* RbMnP (P4/nmm), neutral manganese monovacancy, 24-atom supercell: DFT-PBEsol average nearest-neighbor outward relaxation at the defect site -0.094 Å, maximum atomic displacement in the host lattice 0.187 Å
* MgPt2Ga (P6_3/mmc), neutral magnesium-on-gallium antisite, 32-atom supercell: DFT (r2SCAN) average nearest-neighbor outward relaxation at the defect site 0.062 Å, maximum atomic displacement in the host lattice 0.063 Å
* Cs4TlBi3 (Pmm2), neutral thallium-on-bismuth antisite (site 2 of 3), 32-atom supercell: DFT (r2SCAN) average nearest-neighbor outward relaxation at the defect site 0.003 Å, maximum atomic displacement in the host lattice 0.191 Å
* HfSiS (P4/nmm), neutral S vacancy, 24-atom cell: DFT (r2SCAN) average nearest-neighbor outward relaxation at the defect site 0.015 Å, maximum atomic displacement in the host lattice 0.062 Å
* MgIrCuAl (F-43m), neutral Al vacancy, 32-atom cell: DFT (r2SCAN) average nearest-neighbor outward relaxation at the defect site 0.010 Å, maximum atomic displacement in the host lattice 0.051 Å
* Sr2Au4AlSn3 (P-4m2), neutral gold monovacancy (site 2 of 3), 30-atom supercell: DFT (r2SCAN) average nearest-neighbor outward relaxation at the defect site -0.121 Å, maximum atomic displacement in the host lattice 0.123 Å
* Sc8InS4 (I4/m), neutral scandium monovacancy (site 1 of 2), 26-atom supercell: DFT (r2SCAN) average nearest-neighbor outward relaxation at the defect site -0.261 Å, maximum atomic displacement in the host lattice 0.317 Å
* ordered Si0.5Ge0.1875Sn0.3125 (P1), neutral germanium monovacancy (next to 1 Si and 3 Sn), 32-atom supercell: DFT (r2SCAN) average nearest-neighbor outward relaxation at the defect site -0.346 Å, maximum atomic displacement in the host lattice 0.439 Å
* NbMoO4 (I-4m2), neutral molybdenum monovacancy, 30-atom supercell: DFT (r2SCAN) average nearest-neighbor outward relaxation at the defect site 0.052 Å, maximum atomic displacement in the host lattice 0.348 Å
* AuCu5Zn2 (Pbam), neutral Cu vacancy (site 2 of 3), 32-atom cell: DFT (r2SCAN) average nearest-neighbor outward relaxation at the defect site -0.021 Å, maximum atomic displacement in the host lattice 0.129 Å
* Rb3AuI2 (I4/mmm), neutral rubidium monovacancy (next to 1 Au and 5 I), 30-atom supercell: DFT (r2SCAN) average nearest-neighbor outward relaxation at the defect site 0.123 Å, maximum atomic displacement in the host lattice 0.210 Å
* antifluorite magnesium silicide, neutral silicon monovacancy, 48-atom supercell: DFT (r2SCAN) average nearest-neighbor outward relaxation at the defect site -0.030 Å, maximum atomic displacement in the host lattice 0.030 Å